Computed values

| Crystal | System | Theory | Remark | Result |
|---|---|---|---|---|
| clean InN(0001)-(2×2) surface with In adatoms | neutral Sn atom on In's site, 1.30 nm² cell | HSE06-D3(BJ)//r2SCAN+rVV10 | r2SCAN+rVV10 missed its lab check; its electronic state is in doubt; the polar slab has an unscreened field | E_seg from atomic layer 5 to a 3-fold surface-layer site (negative if favourable) 0.15 eV |
| H-terminated GaN(0001̄) | neutral S atom on N's site, H on three top atoms in four, 1.05 nm² cell | HSE06-D3(BJ)//r2SCAN+rVV10 | r2SCAN+rVV10 missed its lab check; its electronic state is in doubt; the polar slab has an unscreened field | E_seg from atomic layer 5 to a 3-fold surface-layer site (negative if favourable) -1.63 eV; ΔE_seg from the 5th to the 3rd atomic layer (negative favours segregation) -0.14 eV |